With PBEsol, we obtain for InNi$_{2}$Ti$_{2}$ (space group P4/mbm) a reflectance at 589 nm of 56.46 %, a refractive index at 589 nm of 3.308, an extinction coefficient at 589 nm of 3.440, a refractive index at 193 nm of 1.373 and an extinction coefficient at 193 nm of 2.208.